Computed values

Compound  Case  Functional  Remark  ΔBE(Co 2p3/2) vs. the substrate peak [eV]
adsorbate-free Co (0001) facet  surface Co atom (bonded to 9 Co, and to S of the adsorbate; 0.1 Å above the adsorbate-free surface's top heavy atom; one of 2 alike) beside intact adsorbed PhSH, surface coverage 1.19 nm⁻²  RPBE ΔSCF on r²SCAN+rVV10 geometries  its lab check passed, but had no case like this; at best metastable, as a reacted form is lower; about the mean of a spin-split line  -0.12